Relaxed structures from a DFT study of As on Si's site at the C core of the 90° Shockley partial in SiC (F-43m)

They can include metastable forms and reference structures, such as a clean host or a free molecule. Learned potentials proposed many of the starting structures, and made any amorphous part.

The defect in the dipole's cell (AsC288Si287, net moment 0.9 μB), relaxed in r2SCAN:
576
Lattice="15.0888 -15.1411 0.0158 16.9147 15.1411 -0.0209 0 0 12.3218" pbc="T T T"
Si 17.459 -12.284 0.011
C 12.054 -10.413 0.01
Si 13.839 -9.774 0.01
C 8.443 -7.879 0.016
C 13.822 -7.883 0.006
Si 15.607 -7.252 0.006
C 15.643 -5.365 0.005
C 20.924 -5.382 0.006
Si 22.694 -4.794 0.024
Si 6.602 -4.693 0.011
Si 17.429 -4.733 0.003
C 22.748 -2.904 0.026
C 27.849 -2.923 0.009
C 6.525 -2.802 0.006
C 17.537 -2.845 0.001
Si 2.876 -2.195 0.011
Si 14.034 -2.198 0.002
C 2.615 -0.308 0.032
C 14.296 -0.315 0.003
Si 0.813 0.322 0.005
Si 6.052 0.361 0.017
C 16.281 2.212 -0.002
C 27.268 2.159 0.004
Si 18.079 2.844 -0.006
Si 29.051 2.837 -0.006
Si 12.827 2.895 0
C 18.156 4.735 0
C 23.549 4.69 0.027
C 12.868 4.763 0.005
Si 25.352 5.341 0.007
Si 14.632 5.374 0.002
Si 19.948 5.358 0.004
C 9.339 7.241 -0.003
C 14.637 7.254 0.006
C 19.968 7.256 0.002
Si 11.104 7.846 0.02
Si 16.402 7.886 0
Si 21.756 7.891 0.006
C 11.081 9.714 0.048
C 16.364 9.774 -0.004
C 21.732 9.792 -0.004
Si 12.83 10.345 0.007
Si 18.129 10.408 -0.007
C 18.03 12.299 -0.015
Si 14.477 12.901 -0.016
Si 10.917 0.497 0.138
Si 23.52 2.779 0.083
Si 24.515 -2.36 0.181
C 25.074 -0.542 0.671
Si 8.817 0.503 1.165
C 26.591 -0.501 1.311
C 9.41 -2.733 1.449
C 13.052 -12.935 1.547
C 14.738 -10.406 1.549
C 20.03 -10.367 1.53
Si 16.506 -9.77 1.548
C 11.13 -7.886 1.547
C 16.49 -7.885 1.545
C 21.774 -7.883 1.538
Si 12.93 -7.251 1.548
Si 18.259 -7.25 1.544
C 12.966 -5.353 1.547
C 18.29 -5.369 1.543
C 7.55 -5.296 1.547
Si 20.061 -4.754 1.546
Si 9.369 -4.659 1.509
Si 14.771 -4.729 1.546
C 20.147 -2.869 1.54
C 14.879 -2.838 1.547
Si 11.34 -2.152 1.526
Si 16.693 -2.204 1.54
C 22.172 -0.383 1.489
C 16.938 -0.318 1.526
Si 18.756 0.312 1.498
Si 30.181 0.313 1.516
C 3.26 2.228 1.533
C 13.65 2.219 1.541
C 18.962 2.201 1.528
C 8.45 2.318 1.466
Si 15.428 2.848 1.54
Si 20.787 2.808 1.535
Si 4.983 2.904 1.516
Si 10.202 2.944 1.525
C 15.498 4.737 1.542
C 20.848 4.712 1.542
C 26.244 4.668 1.538
C 10.22 4.794 1.538
Si 6.696 5.4 1.508
Si 11.991 5.377 1.545
Si 17.276 5.367 1.54
C 17.292 7.26 1.541
C 22.668 7.256 1.548
Si 13.749 7.868 1.548
Si 19.072 7.892 1.54
C 13.715 9.747 1.55
C 19.041 9.788 1.536
Si 15.465 10.392 1.537
Si 20.822 10.432 1.535
C 15.371 12.279 1.525
Si 17.112 12.929 1.524
C 16.888 14.821 1.519
Si 14.817 -12.293 1.551
Si 11.133 -9.798 1.552
Si 23.544 -7.298 1.551
Si 7.545 -7.226 1.559
C 23.54 -5.447 1.56
Si 25.29 -4.849 1.63
C 3.825 -2.812 1.555
Si 21.916 -2.275 1.557
Si 26.972 -2.342 1.557
Si 5.612 -2.144 1.568
C 5.336 -0.257 1.613
C 11.759 -0.299 1.59
Si 3.482 0.343 1.564
Si 13.504 0.327 1.559
C 24.382 2.104 1.649
Si 26.27 2.736 1.555
Si 22.65 5.337 1.57
C 11.989 7.242 1.557
C 25.266 -3.001 1.723
Si 23.9 0.24 1.896
C 9.094 -0.277 2.893
Si 8.604 -2.104 3.021
C 29.278 -0.337 3.011
Si 21.33 0.269 3.02
Si 27.409 0.269 2.972
Si 7.579 2.946 3.014
C 7.58 4.801 3.042
C 15.714 -12.927 3.089
Si 17.466 -12.285 3.093
C 12.05 -10.421 3.088
C 17.394 -10.403 3.087
Si 13.835 -9.779 3.088
Si 19.149 -9.76 3.081
C 8.442 -7.882 3.095
C 13.822 -7.888 3.086
C 19.13 -7.888 3.083
Si 15.607 -7.255 3.085
Si 20.893 -7.275 3.08
Si 10.237 -7.227 3.084
C 15.644 -5.367 3.084
C 20.901 -5.417 3.085
C 10.257 -5.303 3.071
Si 22.665 -4.849 3.094
Si 12.082 -4.703 3.087
Si 17.428 -4.734 3.083
Si 6.654 -4.635 3.094
C 22.674 -3.021 3.091
C 27.85 -2.904 3.104
C 12.165 -2.806 3.096
C 17.533 -2.849 3.08
C 6.646 -2.669 3.092
Si 2.869 -2.198 3.089
Si 14.026 -2.192 3.09
Si 19.319 -2.224 3.077
C 2.623 -0.307 3.088
C 14.3 -0.31 3.111
C 19.545 -0.335 3.055
Si 0.825 0.323 3.072
Si 10.869 0.346 3.091
Si 16.105 0.322 3.086
C 11.017 2.237 3.06
C 16.288 2.211 3.078
C 21.659 2.157 3.094
C 27.242 2.164 3.064
C 5.822 2.351 3.068
Si 18.086 2.841 3.073
Si 29.035 2.824 3.061
Si 12.793 2.852 3.076
C 12.848 4.734 3.083
C 18.161 4.736 3.078
C 23.547 4.683 3.126
Si 25.351 5.333 3.086
Si 9.343 5.396 3.074
Si 14.621 5.36 3.082
Si 19.956 5.361 3.082
C 14.63 7.244 3.085
C 9.338 7.251 3.083
C 19.978 7.266 3.08
Si 11.108 7.842 3.103
Si 16.398 7.88 3.081
Si 21.771 7.908 3.085
C 11.091 9.697 3.132
C 16.361 9.77 3.077
C 21.763 9.831 3.075
Si 12.828 10.352 3.096
Si 18.126 10.406 3.074
C 18.026 12.296 3.065
Si 14.468 12.915 3.058
Si 6.015 0.5 3.215
Si 23.527 2.763 3.185
Si 24.352 -2.353 3.275
C 23.842 -0.515 3.736
Si 8.109 0.509 4.25
C 22.302 -0.502 4.404
C 26.732 -0.382 4.548
C 8.439 2.32 4.549
C 13.037 -12.939 4.622
Si 14.809 -12.299 4.628
C 14.733 -10.41 4.629
C 20.029 -10.364 4.63
Si 11.149 -9.777 4.629
Si 16.504 -9.773 4.627
C 11.139 -7.873 4.623
C 16.487 -7.888 4.626
C 21.777 -7.881 4.621
Si 18.256 -7.254 4.623
Si 23.545 -7.286 4.638
Si 7.544 -7.228 4.636
Si 12.935 -7.246 4.625
C 12.971 -5.353 4.622
C 18.285 -5.376 4.624
C 23.543 -5.429 4.645
C 7.55 -5.3 4.632
Si 20.056 -4.767 4.623
Si 9.366 -4.662 4.622
Si 14.774 -4.729 4.624
C 20.132 -2.892 4.621
C 3.807 -2.831 4.624
C 14.885 -2.843 4.624
C 9.403 -2.735 4.619
Si 21.899 -2.33 4.612
Si 26.959 -2.275 4.633
Si 16.696 -2.204 4.62
Si 5.577 -2.145 4.628
C 16.941 -0.319 4.621
Si 3.42 0.335 4.647
Si 13.44 0.338 4.646
Si 18.739 0.316 4.603
Si 30.156 0.31 4.572
C 3.253 2.229 4.622
C 13.639 2.221 4.62
C 18.951 2.206 4.616
Si 15.425 2.845 4.617
Si 20.771 2.823 4.619
Si 26.337 2.813 4.636
Si 4.979 2.909 4.62
Si 10.196 2.899 4.598
C 15.495 4.735 4.621
C 20.841 4.722 4.626
C 26.278 4.713 4.621
C 10.216 4.766 4.609
Si 22.645 5.345 4.646
Si 6.698 5.399 4.594
Si 11.985 5.366 4.626
Si 17.276 5.364 4.619
C 11.988 7.234 4.639
C 17.29 7.256 4.62
C 22.665 7.261 4.629
Si 13.749 7.863 4.627
Si 19.07 7.887 4.619
C 13.717 9.741 4.629
C 19.037 9.781 4.614
Si 15.464 10.394 4.616
Si 20.816 10.423 4.614
C 15.369 12.286 4.603
Si 17.112 12.931 4.603
C 16.888 14.824 4.585
Si 25.299 -4.831 4.686
C 25.278 -2.976 4.743
Si 11.298 -2.154 4.652
C 5.163 -0.282 4.682
C 11.578 -0.27 4.694
C 24.556 2.143 4.738
Si 24.988 0.263 4.952
C 7.826 -0.284 5.961
Si 21.505 0.262 6.046
Si 8.322 -2.137 6.093
C 19.635 -0.338 6.103
C 29.36 -0.34 6.127
Si 27.569 0.266 6.079
C 21.689 2.16 6.136
C 5.874 2.256 6.145
Si 7.589 2.933 6.102
C 7.579 4.789 6.128
Si 9.345 5.384 6.148
C 18.03 12.299 6.146
Si 14.472 12.906 6.144
C 15.708 -12.927 6.171
Si 17.459 -12.284 6.172
C 12.053 -10.414 6.171
C 17.394 -10.398 6.168
Si 13.837 -9.775 6.17
Si 19.147 -9.742 6.163
C 8.443 -7.879 6.177
C 13.822 -7.883 6.167
C 19.135 -7.87 6.163
Si 15.607 -7.253 6.167
Si 20.904 -7.255 6.162
Si 10.241 -7.237 6.164
C 15.643 -5.365 6.166
C 20.925 -5.381 6.167
C 10.272 -5.328 6.151
Si 22.695 -4.789 6.183
Si 6.602 -4.693 6.171
Si 12.091 -4.714 6.162
Si 17.428 -4.733 6.164
C 22.751 -2.9 6.185
C 27.845 -2.918 6.169
C 6.525 -2.802 6.167
C 12.196 -2.825 6.161
C 17.536 -2.845 6.162
Si 2.876 -2.195 6.172
Si 14.034 -2.198 6.163
Si 19.33 -2.22 6.152
C 2.614 -0.308 6.194
C 14.296 -0.315 6.164
Si 0.811 0.322 6.166
Si 16.094 0.322 6.151
Si 6.052 0.361 6.178
C 16.281 2.212 6.158
C 27.265 2.159 6.165
C 11.073 2.344 6.153
Si 18.079 2.843 6.154
Si 23.535 2.764 6.216
Si 29.044 2.834 6.154
Si 12.827 2.895 6.161
C 18.155 4.735 6.161
C 23.549 4.686 6.187
C 12.868 4.763 6.166
Si 25.35 5.338 6.163
Si 14.631 5.374 6.163
Si 19.949 5.357 6.164
C 9.34 7.241 6.158
C 14.637 7.254 6.167
C 19.968 7.255 6.162
Si 11.104 7.847 6.181
Si 16.402 7.886 6.161
Si 21.756 7.891 6.166
C 11.082 9.713 6.209
C 16.364 9.775 6.157
C 21.732 9.792 6.157
Si 12.828 10.351 6.167
Si 18.129 10.409 6.154
Si 24.518 -2.326 6.331
Si 10.917 0.497 6.299
C 25.058 -0.5 6.766
Si 8.817 0.503 7.326
C 26.59 -0.494 7.477
C 9.41 -2.733 7.609
C 8.45 2.318 7.626
C 13.051 -12.935 7.707
Si 14.816 -12.293 7.711
C 14.737 -10.406 7.709
C 20.03 -10.367 7.691
Si 11.132 -9.798 7.711
Si 16.506 -9.77 7.708
C 11.13 -7.885 7.707
C 16.49 -7.885 7.706
C 21.775 -7.882 7.699
Si 12.93 -7.251 7.709
Si 23.544 -7.297 7.711
Si 7.545 -7.226 7.718
Si 18.259 -7.25 7.704
C 12.966 -5.353 7.708
C 18.29 -5.369 7.704
C 23.541 -5.446 7.72
C 7.55 -5.296 7.708
Si 20.061 -4.753 7.706
Si 9.369 -4.659 7.669
Si 14.771 -4.729 7.706
C 20.147 -2.869 7.7
C 3.825 -2.812 7.716
C 14.879 -2.838 7.708
Si 21.916 -2.274 7.711
Si 26.966 -2.332 7.714
Si 11.34 -2.152 7.687
Si 16.693 -2.204 7.7
Si 5.612 -2.144 7.729
C 22.171 -0.381 7.652
C 16.938 -0.318 7.687
Si 3.482 0.344 7.725
Si 13.504 0.327 7.72
Si 18.756 0.312 7.657
Si 30.175 0.313 7.671
C 3.26 2.229 7.694
C 13.65 2.219 7.702
C 18.961 2.201 7.688
Si 26.268 2.738 7.707
Si 15.428 2.848 7.701
Si 20.787 2.809 7.689
Si 4.983 2.904 7.677
Si 10.202 2.944 7.686
C 15.498 4.737 7.703
C 20.847 4.713 7.702
C 26.243 4.67 7.699
C 10.22 4.794 7.699
Si 22.65 5.337 7.723
Si 6.697 5.401 7.668
Si 11.991 5.377 7.706
Si 17.276 5.367 7.701
C 11.989 7.242 7.718
C 17.292 7.26 7.702
C 22.668 7.256 7.709
Si 13.749 7.869 7.708
Si 19.072 7.892 7.701
C 13.714 9.748 7.71
C 19.041 9.788 7.696
Si 15.464 10.393 7.697
Si 20.822 10.432 7.696
C 15.37 12.28 7.686
Si 17.111 12.929 7.685
C 16.885 14.821 7.681
Si 25.29 -4.845 7.785
C 5.336 -0.257 7.774
C 11.759 -0.299 7.75
C 24.38 2.113 7.812
C 25.263 -2.996 7.876
Si 23.909 0.25 7.999
C 9.094 -0.277 9.054
Si 27.413 0.274 9.103
C 15.714 -12.927 9.25
C 12.05 -10.421 9.249
C 17.394 -10.402 9.248
Si 13.836 -9.779 9.248
Si 19.149 -9.76 9.242
C 13.823 -7.887 9.247
C 19.13 -7.888 9.244
Si 15.607 -7.254 9.246
Si 20.893 -7.275 9.241
Si 10.238 -7.226 9.244
C 15.644 -5.367 9.245
C 20.901 -5.416 9.246
C 10.257 -5.302 9.232
Si 12.082 -4.703 9.247
Si 17.428 -4.734 9.244
C 17.534 -2.848 9.241
Si 2.869 -2.198 9.25
Si 19.319 -2.224 9.237
Si 8.604 -2.104 9.182
C 2.623 -0.307 9.248
C 19.544 -0.334 9.217
C 29.275 -0.337 9.175
Si 0.824 0.324 9.231
Si 16.105 0.322 9.246
Si 21.325 0.273 9.175
C 11.017 2.237 9.221
C 16.288 2.212 9.239
C 27.241 2.166 9.224
C 5.822 2.351 9.229
Si 18.086 2.842 9.233
Si 29.038 2.825 9.22
Si 7.579 2.946 9.175
Si 12.793 2.852 9.237
C 12.848 4.734 9.244
C 18.161 4.736 9.239
C 7.58 4.801 9.203
Si 25.352 5.337 9.243
Si 9.343 5.396 9.234
Si 14.621 5.36 9.243
Si 19.955 5.361 9.242
C 14.63 7.244 9.246
C 9.338 7.252 9.243
C 19.978 7.266 9.24
Si 16.398 7.88 9.241
Si 21.771 7.908 9.245
C 16.361 9.77 9.238
C 21.763 9.831 9.236
Si 18.126 10.406 9.235
C 18.026 12.296 9.226
Si 14.468 12.913 9.217
Si 17.466 -12.285 9.253
C 8.442 -7.881 9.256
Si 22.664 -4.851 9.252
Si 6.654 -4.635 9.254
C 22.671 -3.019 9.25
C 27.849 -2.906 9.263
C 12.165 -2.806 9.257
C 6.646 -2.669 9.253
Si 14.026 -2.192 9.251
C 14.3 -0.31 9.272
Si 10.869 0.346 9.252
C 21.655 2.16 9.255
Si 23.507 2.777 9.318
C 23.546 4.688 9.288
Si 11.107 7.842 9.263
C 11.09 9.699 9.291
Si 12.829 10.35 9.254
Si 24.353 -2.373 9.421
Si 6.016 0.501 9.376
C 23.804 -0.525 9.879
Si 8.109 0.509 10.411
C 22.296 -0.504 10.562
C 26.768 -0.385 10.71
Si 30.159 0.311 10.731
C 8.439 2.32 10.71
C 16.888 14.824 10.745
C 13.037 -12.939 10.783
Si 14.812 -12.298 10.789
C 14.734 -10.41 10.79
C 20.029 -10.364 10.791
Si 11.155 -9.771 10.79
Si 16.504 -9.773 10.788
C 11.14 -7.87 10.784
C 16.487 -7.888 10.787
C 21.777 -7.88 10.782
Si 18.256 -7.254 10.784
Si 23.545 -7.287 10.799
Si 7.544 -7.227 10.797
Si 12.937 -7.245 10.785
C 12.971 -5.352 10.783
C 18.284 -5.376 10.785
C 23.542 -5.428 10.806
C 7.55 -5.3 10.793
Si 20.055 -4.768 10.784
Si 25.299 -4.836 10.845
Si 9.366 -4.662 10.783
Si 14.775 -4.729 10.785
C 20.131 -2.893 10.782
C 3.807 -2.831 10.784
C 14.886 -2.842 10.785
C 9.403 -2.735 10.78
Si 21.895 -2.335 10.774
Si 26.968 -2.301 10.795
Si 11.298 -2.154 10.812
Si 16.696 -2.204 10.781
Si 5.577 -2.145 10.789
C 5.163 -0.283 10.843
C 16.941 -0.319 10.782
Si 3.42 0.335 10.807
Si 13.44 0.338 10.807
Si 18.738 0.316 10.764
C 3.253 2.229 10.783
C 13.639 2.221 10.781
C 18.951 2.206 10.777
Si 15.425 2.845 10.778
Si 20.768 2.826 10.781
Si 26.365 2.836 10.794
Si 4.979 2.909 10.781
Si 10.196 2.899 10.759
C 15.496 4.735 10.782
C 20.841 4.724 10.787
C 26.281 4.722 10.782
C 10.216 4.766 10.77
Si 22.642 5.348 10.808
Si 6.698 5.399 10.754
Si 11.985 5.366 10.787
Si 17.276 5.364 10.78
C 11.987 7.234 10.799
C 17.291 7.256 10.781
C 22.665 7.262 10.79
Si 13.749 7.862 10.788
Si 19.07 7.887 10.78
C 13.717 9.739 10.789
C 19.038 9.781 10.774
Si 15.465 10.392 10.777
Si 20.816 10.423 10.774
C 15.37 12.285 10.763
Si 17.113 12.93 10.763
C 25.276 -2.97 10.903
C 11.578 -0.27 10.855
C 24.558 2.202 10.896
As 24.981 0.273 11.126
C 7.826 -0.284 12.122
Si 21.5 0.262 12.215
C 15.708 -12.927 12.332
C 17.394 -10.398 12.329
Si 19.147 -9.743 12.324
C 19.135 -7.87 12.325
Si 20.903 -7.256 12.323
Si 10.242 -7.236 12.325
C 10.272 -5.327 12.312
Si 12.092 -4.713 12.323
C 12.196 -2.824 12.322
Si 19.33 -2.221 12.315
Si 8.322 -2.137 12.254
C 19.635 -0.337 12.263
C 29.367 -0.343 12.289
Si 16.094 0.323 12.313
Si 27.596 0.272 12.258
C 21.688 2.161 12.297
C 5.874 2.256 12.306
C 11.073 2.344 12.314
Si 7.589 2.932 12.263
C 7.579 4.789 12.289
Si 9.345 5.384 12.309
